Simulation summary

Crystal & Case & Method & Remark & Result \\
\hline
amorphous oxide of Ga and Zn in the atomic ratio 2:1 & Ga atom (bonded to 4 O; 3.70 Å from the defect) at an O vacancy holding one H (charge -1; as H on metal; the missing O was bonded to 3 Ga; nearest metals Ga at 1.6 Å, Ga at 1.7 Å, Ga at 2.2 Å, Zn at 3.3 Å and Ga at 3.5 Å) & HSE06 on r2SCAN geometries & such values missed their lab check; a learned potential made the glass; metals trap two of the electrons & ⁷¹Ga quadrupolar coupling constant C_Q 20.3 MHz \\
amorphous oxide of In and Ga in the atomic ratio 1:5 & Ga atom (bonded to 4 O; 1.93 Å from the defect) at an O vacancy (charge 0; the missing O was bonded to 3 Ga; nearest metals Ga at 1.5 Å, Ga at 1.7 Å, Ga at 1.9 Å, Ga at 3.6 Å and Ga at 3.6 Å) & DFT-r2SCAN & such values missed their lab check; a learned potential made the glass & ⁷¹Ga quadrupolar coupling constant C_Q -23.6 MHz; quadrupolar asymmetry parameter ηQ 0.45 \\
amorphous oxide of Ga and Zn in the atomic ratio 1:2 & Ga atom (bonded to 4 O; 3.62 Å from the defect) at interstitial H (charge -1; as H on metal; nearest metals Zn at 1.7 Å, Ga at 1.7 Å, Zn at 2.7 Å, Zn at 3.0 Å and Zn at 3.1 Å) & LAK on r2SCAN geometries & such values missed their lab check; a learned potential made the glass; usually not the lowest form at this charge & ⁷¹Ga quadrupolar coupling constant C_Q 14.5 MHz \\
amorphous In-Ga oxide (In:Ga = 1:2) & Ga atom (bonded to 4 O; 2.86 Å from the defect) at an O vacancy (charge +2; the missing O was bonded to 3 In and 1 Ga; nearest metals Ga at 2.3 Å, In at 2.3 Å, In at 2.4 Å, In at 2.7 Å and Ga at 2.9 Å) & LAK on r2SCAN geometries & such values missed their lab check; a learned potential made the glass & ⁷¹Ga quadrupolar coupling constant C_Q 21.5 MHz \\